Simulation summary

Task: estimate the rev-vdW-DF2 result for the band of the Mo-Cl stretch of Cl bonded to Mo (one mode per cell) at the reacting site after the step O-MoCl4* + BEt3 → O-MoEtCl3* + BEt2Cl (earlier: MoCl5 binds at O-H and loses Cl as HCl) on α-cristobalite SiO2(101) with 4.9 single silanols per nm² (1.6 nm² cell) (remark: the product may have lower forms).
Answer: mean length of the stretching bonds 2.309 Å